Calculated properties

subsurface interstitial N under the Ru(10-11) surface, the most weakly bound atom of an adsorbed layer of 4.5 N atoms/nm² (3 per cell), with the others left on the surface, most stable site up to 2.15 Å deep by rev-vdW-DF2 => vibrational wavenumber of N in the frozen host (lowest of its three modes) 290 cm-1, second lowest of the three N normal-mode frequencies in a rigid host 415 cm-1, N vib. freq. (fixed host, max. of 3 modes) 718 cm-1